Simulation summary

According to rev-vdW-DF2, NH adsorbed on Ru(10-15) has a shortest interfacial N–Ru bond, adsorbate N to surface Ru of 2.02 angstrom and a length of the N–H bond in the adsorbed state of 1.03 angstrom.
At the transition-state theory on RPBE//r2SCAN+rVV10 level, the etch step (*Ge)2(*GeH)SiH + HCl(g) → (*Ge)(*GeH)SiHCl + *GeH (HCl breaking the Si-Ge back bond; Ge in place of three of the site's Si neighbours) on Si(100)-(2×1):H with one H on each dimer atom (1.18 nm² surface cell) (remark: r2SCAN+rVV10 missed its lab check on barriers; a lower path may exist; other bonds change too) shows a log10 of the reaction rate per free site (s⁻¹) from the gas at 1 Torr and 25 °C of -25.8, a log10 of the reaction rate per free site (s⁻¹) from the gas at 1 Torr and 250 °C of -13.5 and a log10 of the reaction rate per free site (s⁻¹) from the gas at 1 Torr and 600 °C of -6.9.
According to r2SCAN with HSE06 band edges, the Mo_i defect in β-Ga2O3 (C2/m) (remark: a lower state may be missing; an unsure finite-size correction) has an E_ZPL (electron capture, initial charge +5) of 2.76 eV, a relaxation energy for electron capture in charge state +5 of 0.89 eV, a mean phonon energy ħω for electron capture at q = +5 of 81 meV, a HR factor S, lower limit (e⁻ capture, charge state +5) of 11.1, a classical nonradiative multiphonon (NMP) barrier for electron capture in charge state +5 of 0.98 eV and a PL band width W(300 K) for electron capture by the +5 state of 0.66 eV.
According to r2SCAN+rVV10, the etch step (*O)3Si(OSi(CH3)3) + HCl(g) → (*O)2SiCl(OSi(CH3)3) + *OH (HCl breaking the Si-O back bond) on amorphous SiO2 bearing 2.1 trimethylsiloxy groups and 2.1 OH groups per nm² (Si center with Si-O distances of 1.59, 1.61, 1.65 and 1.65 Å before reaction, 1.65 Å bond cleaved, 1.45 nm² simulation cell) (remark: not checked against measurements; one patch of a glass that a learned potential made; one site of one small amorphous model) has an adsorption energy E_ads before reaction (negative = exothermic) of -0.37 eV and a reaction energy ΔEr (product relative to isolated reactants) of -0.98 eV.
At the HSE06 on r2SCAN geometries level, an O atom (bonded to 1 Ga and 2 Zn; 3.39 Å from the defect) at interstitial H (charge -1; as a hydroxyl; nearest metals In at 2.5 Å, Ga at 2.5 Å, Ga at 2.6 Å, Zn at 2.6 Å and In at 3.1 Å) in amorphous InGaZnO4 of low density (5.53 g/cm³) (remark: such values missed their lab check; a learned potential made the glass; metals trap two of the electrons, and in HSE06 such forms are almost never as stable as charge +1; includes a lasting rearrangement of the glass) shows a ¹⁷O QCC (C_Q) of 6.08 MHz.
At the HSE06-D3(BJ)//r2SCAN+rVV10 level, the reaction MgCl2(NH3)2* + 2 H* (on O) → Mg vacancy holding 2 H + MgCl2(NH3)2(g) at a top Mg atom (originally bonded to 5 O) on bare MgO(100) (1.41 nm² cell) (remark: not checked against measurements; a state may be metastable) shows a ΔE_des of the etch product of 2.81 eV.
According to r²SCAN, a regular O atom near the interface of amorphous SiO2 on amorphous InGaZnO4 (6.4 Å into the amorphous InGaZnO4 from interface 1, total charge +1, reaction: O-H → H on another O, sought towards the channel's middle) (remark: one path at one site in one model; not checked against measurements) has a reverse activation energy of 0.30 eV.
According to transition-state theory on ωB97M-V//r2SCAN+rVV10, tetrakis(dimethylamido)hafnium adsorbed on a full inhibitor layer of pyrrole (bound by pyrrole + OH* → C4H4N* + H2O; 3.3 per nm²), less one molecule per cell, on amorphous HfO2 with 6.7 OH/nm² (at a gas pressure of 10 Pa, in a 1.19 nm² simulation cell) (remark: not checked against measurements; one patch of a glass that a learned potential made; with estimated vibrations) has a log10 of the equilibrium fractional coverage by the intact molecule at 250 °C, ignoring reactions of -2.9.
At the PBEsol + non-self-consistent spin-orbit coupling on rescaled r2SCAN geometries level, a freestanding 1.78 nm thick membrane with (101) surface orientation, made of tetragonal Mo1 Si2 (I4/mmm) (18-atomic-layer slab, both surfaces Si-terminated, unrelaxed spacing of 0.99 Å to the subsurface Mo layer, T = 300 K, transport along [010]) (remark: not checked against measurements) shows a ballistic conductance per width G/W at -0.2 eV relative to the Fermi level of 10.2 G₀/nm, a ballistic conductance per width G/W at -0.1 eV relative to the Fermi level of 9.01 G₀/nm, a ballistic conductance per width G/W at +0.1 eV relative to the Fermi level of 7.65 G₀/nm and a ballistic conductance per width G/W at +0.2 eV relative to the Fermi level of 6.60 G₀/nm.
According to B2GP-PLYP-D3(BJ)//ωB97X-D3(BJ), the gas-phase dissociative ionization e⁻ + GaMe2(NC4H8) → GaMe2 + NC4H8⁺ (rearranged) + 2 e⁻ (ligand: pyrrolidino) (remark: not checked against measurements) has an Eth (thermochemical, 0 K) of 8.63 eV.
According to PBEsol on r2SCAN+rVV10 geometries, a T-phase (P42/nmc) ZrO2 (101) film with 5 layers of metal ions and vacuum on both sides (indexed with a = 3.6 Å, b = 3.6 Å, c = 5.2 Å, coverage of 1 H2O per 45 Å² on each surface) (remark: not checked against measurements; sensitive to the arrangement of H) has a magnitude of the vacuum-level offset between the two faces of 0.00 eV.
According to HSE06-D3//r2SCAN+rVV10, SiCl4 on Ge(111) terminated by one Cl atom per surface Ge atom (associative (non-dissociative) adsorption at 0.80 nm⁻²) (remark: not checked against measurements) has an adsorption energy (negative if bound) of -0.36 eV.
At the LAK level, LaPdSn (P-62m) (r2SCAN structure) shows an average Fermi velocity of 4.12 ×10⁵ m/s.
At the r2SCAN-D4//ωB97X-D3(BJ) level, the removal of CF3 from gaseous PH(CF3) to leave PH (remark: not checked against measurements) shows a bond dissociation energy at 0 K of 2.70 eV.
According to HSE06 on r2SCAN geometries, a Zn atom (neighbours O at 1.95, 1.99, 2.06 and 2.12 Å; nearest metal Zn at 2.86 Å; 2.29 Å from the defect) at interstitial H (charge 0; as H on metal; nearest metals Zn at 1.7 Å, Zn at 2.3 Å, In at 2.7 Å, Ga at 2.7 Å and Zn at 3.0 Å) in amorphous In-Ga-Zn oxide (In:Ga:Zn = 1:1:2) (remark: a learned potential made the glass; this form is never the stable one in HSE06) has a local s spin magnetization inside the PAW sphere of -0.004 electrons, a p component of the local spin magnetization in the PAW sphere of -0.004 electrons and an on-site d spin population (PAW sphere) of 0.004 electrons.
At the transition-state theory on ωB97M-V//r2SCAN+rVV10 level, the reaction benzaldehyde → benzaldehyde* (bound by its C and its O) on amorphous Al2O3 with 7.2 OH/nm² (at a gas pressure of 10 Pa, in a 1.11 nm² simulation cell) (remark: r2SCAN+rVV10 missed its lab check on sticking probabilities; one patch of a glass that a learned potential made; the slab has a lower form; with estimated vibrations) shows a base-10 logarithm of the unimolecular rate constant from the adsorbed state in s⁻¹ at 250 °C of 1.0.
According to RPBE-D3//r2SCAN+rVV10, AlCl3 on bare beta-Si3N4(0001) (associative (non-dissociative) adsorption at 0.67 nm⁻²) (remark: not checked against measurements; the surface is metastable, as it has a lower form; at best metastable, as a reacted form is lower in r2SCAN+rVV10) has an E(adsorbate/surface) − E(surface) − ½E(Al2Cl6) of -3.06 eV.
According to optB88-vdW//rev-vdW-DF2, scission of surface-bound CCCHCHCCO into surface-bound CCHCHCC and CO on Mo(111) (remark: not checked against measurements) has a ΔEr (each adsorbed species calculated separately) of 0.50 eV.
At the HSE06-D3(BJ)//r2SCAN+rVV10 level, the etch reaction CuCl2(s) + 2 Hacac(g) → Cu(acac)2(g) + 2 HCl(g) of bulk solid CuCl2 (C2/m) (remark: only r2SCAN+rVV10 has a lab check's verdict) shows a ΔE_rxn per atom removed (overall reaction) of 1.75 eV.
At the r2SCAN+rVV10 level, non-polar orthorhombic (Pbcn) HfO2 with Y on 6.25% of the cation sites, compensating vacancies on 1.56% of the O sites and uncompensated vacancies on 3.12% of the O sites (unstressed, disorder represented by a single Hf30Y2O61 quasirandom cell) (remark: not checked against measurements; an electronic state is unsure) shows a smallest pseudocubic lattice constant of 4.948 angstrom, an intermediate pseudocubic lattice parameter of 5.195 angstrom and a largest pseudocubic lattice parameter of 5.655 angstrom.
According to rev-vdW-DF2 with HSE06 band edges, the Zn_i defect in bixbyite In2O3 (each chemical potential set to the energy per atom of the pure element) (remark: a lower state may be missing; not checked against measurements) has a formation energy (EF = Eg/2) of -0.61 eV and a favored charge state for the Fermi level at the gap center of 2 e.
According to B2GP-PLYP-D3(BJ)//ωB97X-D3(BJ), the polar dissociation of an isolated MoH2Cl molecule by electron impact to isomerized MoHCl⁺ and H⁻ (remark: not checked against measurements) has an Eth (thermochemical, 0 K) of 9.98 eV.
At the RPBE//rev-vdW-DF2 level, the surface reaction CH3F* → CH3* + F* on the Ni-terminated δ-Ni2Si(100) surface (axes b < a < c) shows an activation energy (Ea) relative to the adsorbed reactant state of 1.32 eV and an apparent activation energy relative to the gas-phase reactant of 1.31 eV.
According to harmonic transition-state theory on r2SCAN+rVV10//rev-vdW-DF2, the surface reaction WCl5(ads) + Zn(ads) → WCl4(ads) + ZnCl(ads) on W(110) (remark: the same calculation in rev-vdW-DF2 missed its lab check on barriers; only an estimate, as no saddle converged) has a log10 of the forward rate constant in site⁻¹ s⁻¹ at 200 °C and unit coverages of 11.1, a log10 of the forward rate constant in site⁻¹ s⁻¹ at 300 °C and unit coverages of 11.3, a log10 of the forward rate constant in site⁻¹ s⁻¹ at 400 °C and unit coverages of 11.5 and a log10 of the backward rate constant in site⁻¹ s⁻¹ at 300 °C and unit coverages of 7.8.
At the optB86b-vdW level, a parallel BN bilayer along the Ab Bc → Ab Ca sliding path (εxx = εyy = +1%, atomic planes listed from the bottom, A/B/C for anions and a/b/c for cations) (remark: the same calculation in r2SCAN+rVV10 missed its lab check; sensitive to the choice of valence shells) shows a shear domain wall thickness in the FK model of 6.64 nm.
According to harmonic transition-state theory on optB88-vdW//rev-vdW-DF2, the surface reaction Ir(CH2CHCH2)(CO)3(ads) + O(ads) → Ir(CH2CCH2)(CO)3(ads) + OH(ads) on Ir(111) (remark: the same calculation in rev-vdW-DF2 missed its lab check on barriers; the barrier may be far too high, as the path may not begin at the reactant's lowest pose) has a log10 of the backward rate constant in site⁻¹ s⁻¹ at 300 °C and unit coverages of -0.3.
According to transition-state theory on r2SCAN+rVV10, the reaction [C4H12NSi]* + Ru(tmm)(CO)3 → [C4H12NSi]Ru(tmm)(CO)2* + CO (Ru(tmm)(CO)3 = tricarbonyl(trimethylenemethane)ruthenium) at a full inhibitor layer of bis(dimethylamino)dimethylsilane (bound by SiMe2(NMe2)2 + H* → SiC4H12N* + C2H7N; 2.0 per nm²), less one molecule per cell, on amorphous TiO2 with 4.1 OH/nm² (at a gas pressure of 10 Pa, in a 1.46 nm² simulation cell) (remark: not checked against measurements; an unconfirmed saddle; one patch of a glass that a learned potential made; with estimated vibrations) has a log10 of the prefactor of the reaction from the adsorbed state in s⁻¹ at 250 °C of 12.8 and a base-10 logarithm of the unimolecular rate constant from the adsorbed state in s⁻¹ at 250 °C of -8.8.
According to HSE06 on r2SCAN geometries, an O atom (bonded to 2 Ga and 2 Zn at 1.92 to 2.03 Å) in amorphous multicomponent oxide with In, Ga and Zn cations in a mole ratio of 1:3:6 (quenched sample no. 3, free of defects) (remark: such values missed their lab check; a learned potential made the glass) has a ¹⁷O QCC (C_Q) of -2.03 MHz.
At the rev-vdW-DF2 level, N/Ti-terminated TiN(100) with adsorbed N2 shows a ΔZPE of adsorption of 0.04 eV, a net Bader charge of the adsorbate of -0.22 e, a work function shift on adsorption at 1 adsorbate per 1.07 nm² of 0.23 eV and a maximum harmonic vibrational wavenumber of the adsorbate of 2142 cm^-1.
At the ωB97M-V/C-PCM//B3LYP-D4 level, the aqueous cleavage of the Si-O bond of Si(OH)3-OSi(OH)3 (a cluster model of SiO2) by water (helped by NH3) (3 further explicit waters, etchant at 1 mol/L, associative path) (remark: this method missed its lab check) shows a Gibbs free energy barrier at 25 °C (largest rise from the reactants or any preceding minimum) of 55.7 kJ/mol and a base-10 logarithm of the per-bond Eyring rate in s⁻¹ at 25 °C and an etchant concentration of 1 mol L⁻¹ of 3.0.